formula & space group & system & functional & volume [Å3/atom] \\
\hline
tetragonal Ti-Co-Zn compound Ti$_2$CoZn & P4/mmm, no. 123 & - & HSE06 & 14 \\
orthorhombic TiRuSb$_2$O$_8$ & Amm2, no. 38 & - & SevenNet-0 (machine-learned potential) & 13 \\
cubic ordered MgSe$_{0.75}$S$_{0.25}$ & P$\bar{4}$3m, no. 215 & - & SevenNet-0 (machine-learned potential) & 26 \\
hexagonal MnPdP (manganese palladium phosphide) & P$\bar{6}$2m, no. 189 & moments aligned in the same direction & LDA & 13 \\